Simulation summary

With PBEsol, we obtain for MnFe2Co (space group P-6m2) a wavenumber of the lowest-lying optical phonon at the Brillouin zone centre (negative if imaginary) of 143.2 cm-1.
With r2SCAN, we obtain for Sn substituting for Ti (site 1 of 2) in Ti4ZnInO2 (space group P-6m2) (1 out of 16) a substitution energy of 2.22 eV.
With PBEsol, we obtain for a (001) thin film of Ta2W3 (approximately 8 Å thick, {100} in cubic notation) an average DOS within approximately ±0.2 eV of the Fermi level of 1.369 states/eV per atom.
Calculations on the (100) surface plane of YMnGe (space group P4/nmm) (11.8 Å thick) with r2SCAN (remark: doubtful) yield a surface energy per unit area of 1.52 J/m^2.
Calculations on the (11-20) surface plane of BaMnPtO6 (space group P312) (10.2 Å thick) with r²SCAN+rVV10 yield a maximum local spin moment of 2.480 Bohr magnetons.
Calculations on the (010) surface plane of Cd5SSeTe3 (space group Cm) (8.9 Å thick) with TM yield a VBM depth below vacuum of 5.55 eV.
With HSE06, we obtain for the (001) surface plane of SiSn (space group P4_322) (hydrogen-terminated film, 5.9 Å thick) an electron affinity χ of 3.09 eV.
Calculations on HfNiGe2 (space group P4/nmm) with r2SCAN (remark: without LO-TO splitting) yield a highest-frequency Γ mode without LO–TO splitting of 266 cm-1.
With PET-MAD-S 1.6 (machine-learned potential), we obtain for Hf2Ta4Si3Ge (space group Amm2) a bulk elastic modulus of 165 GPa.
Calculations on Zr4RhCo (space group I422) with HSE06 yield an average DOS within approximately ±0.4 eV of the Fermi level of 0.890 states/eV per atom.
Calculations on RhPt2Ge4 (space group C2/m) with SevenNet-0 (machine-learned potential) (remark: without LO-TO splitting) yield a highest-frequency Γ mode without LO–TO splitting of 231 cm-1.
With PBEsol, we obtain for the (110) surface plane of Y2NiZn (space group P4/mmm) (12.1 Å thick) a work function of 3.39 eV.
With PET-OMAD-S (machine-learned potential), we obtain for Nb2Si3C5 (space group P3m1) a ΔE_f of 0.05 eV atom⁻¹.
With TM, we obtain for Zr substituting for Ti (7-fold site) in Ti5Te4 (space group I4/m) (1 out of 15) an average DOS within approximately ±0.4 eV of the Fermi level of 0.885 states/eV per atom.
With r2SCAN, we obtain for neutral Sc on the Y site in YSc2Cu (space group Cmcm) (periodic cell with 32 atoms) (remark: doubtful: the result may have an error that comes from the set-up or the analysis) an average nearest-neighbor outward relaxation at the defect site of -0.095 Å.
With PBEsol, we obtain for Bi substituting for As in Sr2CaNAs (space group Imma) (1 out of 8) a substitution energy of 0.26 eV.
Calculations on Sc substituting for Ta in TaCo2Cu (space group P4/mmm) (1 out of 8) with PET-OMat-S (machine-learned potential) yield a substitution energy of -0.43 eV.
With DD-r²SCANH, we obtain for I substituting for Se in GeSe2 (space group C2/m) (1 in 24) a computed widest band gap in the vicinity of the Fermi level of 1.085 eV, a total magnetization of the cell of 1 Bohr magnetons and a maximum local spin moment of 0.131 Bohr magnetons. Experiment gives undoped GeSe2 (amorphous) an optical gap of 2.24 eV (298 K, approximate).
With PBEsol, we obtain for a neutral Si vacancy (next to 4 Ge, 1 Mo, 1 Si and 4 W) in W3MoGe2Si6 (space group Pm) (24-atom cell) an average DOS within approximately ±0.4 eV of the Fermi level of 0.377 states/eV per atom.
With r²SCAN+rVV10, we obtain for Ru2FeAl (space group P4/mmm) an average DOS within approximately ±0.4 eV of the Fermi level of 0.588 states/eV per atom, a spin polarization ratio near the Fermi energy of 18.93 % and a maximum local spin moment of 2.992 Bohr magnetons.
With r²SCAN+rVV10, we obtain for FeNi6 (space group R-3) an average DOS within approximately ±0.2 eV of the Fermi level of 0.998 states/eV per atom, a spin polarization ratio near the Fermi energy of -70.42 % and a maximum local spin moment of 3.146 Bohr magnetons.
Calculations on TiNbGaC (space group P63mc) with HSE06 yield an average DOS within approximately ±0.4 eV of the Fermi level of 0.243 states/eV per atom, a modulus of rigidity (Hill average) of 124.2 GPa, a VRH Young's modulus of 302.9 GPa, a C11 of 351.9 GPa, a C12 of 103.0 GPa and a C13 of 104.1 GPa.
With LDA, we obtain for As substituting for S (site 7 of 7) in MgZn6S7 (space group R3m) (1 out of 21) (remark: doubtful: it includes the strain energy of another functional's geometry) a substitution energy of 3.70 eV.
With r2SCAN, we obtain for PrCoGe (space group P4/nmm) an average DOS within approximately ±0.4 eV of the Fermi level of 1.093 states/eV per atom, a spin polarization ratio near the Fermi energy of 53.49 % and a maximum local spin moment of 1.943 Bohr magnetons.